{"compound": "alpha-MoB2", "space_group": "P6/mmm, No. 191", "method": "RPBE", "DOS within ~0.2 eV of E_F [states/eV per atom]": 0.489, "mean carrier speed at the Fermi energy [10⁵ m/s]": 6.491}